orthorhombic PbNa2Sb2 [Ibam, no. 72] was studied in HSE, where its enthalpy of formation equals -0.18 eV per atom.

Within SevenNet-l3i5 (machine-learned potential), Ni4Zn3Al [I4/mmm] (on the lattice of Pt4Zn3Al) is found to have a minimum optical phonon frequency ω_min at the Γ point (imaginary modes negative) of 70.99 cm⁻¹.

Within HSE, tetragonal Rh2LaSi2N [I4/mmm, no. 139] (+4.5% biaxial strain parallel to (100), zero out-of-plane strain) is found to have an electronic density of states near the Fermi level (within about 0.2 eV) of 0.293 states/eV per atom, an elastic strain energy of 75.81 meV/atom and an average in-plane stress (tensile positive) of 15.53 GPa.

Within MACE-MPA-0 (machine-learned potential), tetragonal ordered LaCoSn0.5Si0.5 [P4mm, no. 99] (remark: without LO-TO splitting) is found to have a highest Γ-point phonon frequency of 274 cm⁻¹.

Within TASK, tetragonal GeSi2 [I41/amd, no. 141] (under biaxial strain of +0.8% in the (001) plane) is found to have a calculated VBM–CBM gap of 0.75 eV.

Within r²SCAN, monoclinic Hf5Te [C2/m, no. 12] (remark: without LO-TO splitting) is found to have a highest Γ-point phonon frequency of 153 cm⁻¹.

Within r²SCAN+rVV10, rhombohedral GaZnAgSr [R3m, no. 160] (remark: doubtful: it includes the strain energy of another functional's geometry) is found to have an enthalpy of formation of -0.28 eV per atom.

orthorhombic silicon carbide [Ama2, no. 40] was studied in r²SCAN, where its electronic density of states near the Fermi level (within about 0.4 eV) equals 0.153 states/eV per atom.

Within HISS, trigonal VTiSeTe3 [P3m1, no. 156] is found to have a highest spin moment of any atom of 1.605 μB.

Experimentally, Mg2Si (cubic, Fm-3m) at ambient pressure has a band gap of 0.77 eV. cubic magnesium silicide (P = 3 GPa) was studied in HSE12s, where its calculated VBM–CBM gap equals 0.43 eV.

Within r²SCAN, ZrCo2Zn [Fm-3m] is found to have a minimum optical phonon frequency ω_min at the Γ point (imaginary modes negative) of 203.8 cm⁻¹.

monoclinic LuSbCl6 [C2, no. 5] was studied in MACE-MPA-0+D3(BJ) (machine-learned potential) (remark: without LO-TO splitting), where its highest Γ-point phonon frequency equals 257 cm⁻¹.

Within GGA-PBEsol, monoclinic ordered Zn0.5Hg0.5O [C2/c, no. 15] (remark: doubtful) is found to have a total (electronic + ionic) dielectric constant of 15.1.

orthorhombic YNaSeTe [I212121, no. 24] was studied in r²SCAN, where its maximum first-shell Te–neighbour separation r_max equals 3.140 Å.

RhPt2Zn [Cmmm] (-4.5% biaxial strain in the (001) plane) was studied in r²SCAN, where its ⟨v_F⟩ equals 4.826 10⁵ m/s, its elastic strain energy equals 74.18 meV/atom and its average in-plane stress (tensile positive) equals -16.62 GPa.

Within r²SCAN, cubic TiCu3LiTe4 [P-43m, no. 215] (under biaxial strain of +1.5% in the (111) plane) is found to have a minimum optical phonon frequency ω_min at the Γ point (imaginary modes negative) of 60.20 cm⁻¹, an average ε_∞ of 8.322 and a direction-averaged n(0) of 2.885.